First-principles data

| Crystal | Space group | Case | Functional | Remark | Result |
|---|---|---|---|---|---|
| amorphous InGaZnO4 (cooled at 3 K/ps) | - | Ga atom (bonded to 4 O; to 5 O without the defect; 2.05 Å from the defect) at an O vacancy with one H 2.4 Å away (charge -1; as H on metal; the missing O was bonded to 2 Ga and 1 Zn; the metals nearest to the vacant site are Zn at 1.4 Å, Ga at 1.4 Å, Ga at 2.0 Å, Zn at 3.4 Å and Zn at 3.7 Å) | LAK on r²SCAN geometries | such values missed their lab check; a learned potential made the glass; it may ionize in a larger cell; metals trap two of the electrons, and in HSE06 such forms are almost never as stable as charge +1 | quadrupole coupling C_Q of ⁷¹Ga -26.7 MHz |
| BH3(ads) → BH2(ads) + H(ads) on Rh(211) with 1.7 nm⁻² of preadsorbed hexafluoroacetylacetonate | - | 1.78 nm² cell, hfac: hexafluoroacetylacetonate | harmonic transition-state theory on RPBE//rev-vdW-DF2 | the layer has a lower arrangement that the search missed; the search may have missed a lower arrangement of the layer | log10 of the forward rate constant in s⁻¹ (200 °C) 11.8; log10 of the forward rate constant in s⁻¹ (300 °C) 12.2; log10 of the forward rate constant in s⁻¹ (400 °C) 12.5; log10 of the backward rate constant in s⁻¹ (300 °C, per site at unit coverages) 9.1 |
| Si2N2O | Cmc21 | Al on Si's site next to B on Si's site, charge +1, spin 3/2, about C1 symmetry, nucleus: Si with 1 O at 1.61 Å and 3 N at 1.69 to 1.78 Å, 1.78 Å from the atom with the most spin | DFT-HSE06 | - | net spin on the atom (in its Voronoi cell) -0.002 electrons; net s spin on the atom (in its PAW sphere) -0.003 electrons; net p spin on the atom (in its PAW sphere) -0.009 electrons; net d spin on the atom (in its PAW sphere) 0.003 electrons |
| In-Ga-Zn oxide (amorphous, 1:2:1 metal atomic ratio) | - | O atom (bonded to 1 In and 2 Ga; 2.84 Å from the defect) at an O vacancy (charge 0; the missing O was bonded to 2 Ga and 1 Zn; nearest metals Ga at 1.6 Å, Ga at 1.9 Å, Zn at 2.6 Å, Ga at 3.0 Å and Ga at 3.1 Å) | DFT-r2SCAN | such values missed their lab check; a learned potential made the glass | quadrupole coupling C_Q of ¹⁷O 5.82 MHz; field-gradient asymmetry η 0.56 |
| gaseous Sr(O2CH) | - | name: (formato)strontium | binary-encounter-Bethe (BEB) theory on G0W0 levels//ωB97X-D3(BJ) | not checked against measurements | electron energy at the peak of the ionization cross section 60 eV |
| interstitial H atom near the interface of an Al2O3 layer on Ge(001) | - | 5.8 Å into the amorphous Al2O3 from interface 2, the lower (001) face of Ge against Al2O3, bonded to 1 O at charge +1, bonded to 2 Al at charge -1 | DFT-HSE06 | one site in one model; one charge is only metastable; includes a wider rearrangement of the stack; its depth differs with its charge; this method missed its lab check; includes rebonding | mass-weighted displacement ΔQ between the charge states (+1/-1) 16.1 amu^½ Å |
| a-InGaO (In:Ga = 1:2) | - | In atom (bonded to 6 O; 3.53 Å from the defect) at interstitial H (charge -1; as H on metal; nearest metals Ga at 1.7 Å, Ga at 1.9 Å, In at 3.3 Å, Ga at 3.4 Å and Ga at 3.4 Å) | DFT-r2SCAN | not checked against measurements; a learned potential made the glass; usually not the lowest form at this charge; without the cell's charged background, about 0.2 eV higher per unit of positive charge; with the core hole its sign may differ | initial-state In 1s binding-energy shift (relative to its element's mean in the defect-free film) -0.54 eV; initial-state In 1s binding-energy shift (relative to the same atom without the defect) -0.05 eV |
| rock-salt MgO | - | boron–boron complex (BMg–BMg), charge 0, atom: Mg with 6 O at 1.97 to 2.13 Å and 1 B at 2.48 Å, 2.5 Å from the defect | HSE06 ΔSCF on r²SCAN geometries | such values missed their lab check, which had only other elements; the frozen core may make Mg's shifts 10 to 20% too large | core-level Mg 2p binding-energy shift (relative to the perfect crystal) -0.24 eV |
| gaseous WCl5(SH) | - | name: pentachloro(sulfanyl)tungsten | G0W0@ωB97X-D3(BJ)//ωB97X-D3(BJ) | not checked against measurements | binding energy of occupied level 13 (counted from the highest, with levels of like energy grouped) 23.0 eV; binding energy of occupied level 14 (counted from the highest, with levels of like energy grouped) 24.8 eV; binding energy of occupied level 15 (counted from the highest, with levels of like energy grouped) 25.3 eV; binding energy of occupied level 16 (counted from the highest, with levels of like energy grouped) 26.0 eV |
| a-HfO2 (6.7 OH/nm²) | - | O atom (in a molecule with no bond to the surface; bonded to C; one of 6 alike) of intact adsorbed Mo(CO)6, coverage 0.84 × 10¹⁴ cm⁻² | r²SCAN ΔSCF on r²SCAN+rVV10 geometries | not checked against measurements; one small patch, and a learned potential made the glass | core-level O 1s binding-energy shift (relative to O bonded to C in gaseous hexacarbonylmolybdenum) -1.00 eV; initial-state part of the O 1s shift (relative to O bonded to C in gaseous hexacarbonylmolybdenum) 0.04 eV; final-state (screening) part of the O 1s shift (relative to O bonded to C in gaseous hexacarbonylmolybdenum) -1.04 eV |
| planar-constrained hexagonal h-Al0.75Sc0.25N with 4.17% of the cations replaced by Mg and 4.17% by Zr | - | zero pressure, one Al32Sc12Zr2Mg2N48 SQS | DFT-PBEsol | not checked against measurements | energy relative to the wurtzite phase 48.5 meV per formula unit |
| N on O's site with added H near the interface of amorphous Al2O3 on amorphous InGa3Zn2O8 | - | 2.5 Å into the amorphous InGa3Zn2O8 from interface 1 | DFT-HSE06 | one site in one model; shallow levels aren't counted; the passivant doesn't stay bonded at the defect; includes a wider rearrangement of the stack; a more oxidized form may be more stable | stable charge with the Fermi level at the VBM of amorphous InGa3Zn2O8 6 e; stable charge with the Fermi level at the CBM of amorphous InGa3Zn2O8 0.00 e |